First-principles data

| formula | symmetry | system | method | result |
|---|---|---|---|---|
| Nb$_4$Se$_3$S$_5$ | Cm, No. 8 | - | optB88-vdW | density of states within about 0.4 eV of the Fermi level 0.547 states/eV per atom |
| InGa2B2As5 | R3m | Al substituting for B (site 2 of 2), 1 in 8 | r²SCAN+D4 | substitution energy -2.05 eV |